Crystal	System	Functional	Remark	Segregation energy from the same sort of site in bulk NiSi (negative if bound) (most stable site) [eV]
S substituting for Ni at the (110) twin boundary in MnP-type NiSi	1.47 solute atoms per nm²	DFT (r2SCAN)	not checked against measurements	-0.59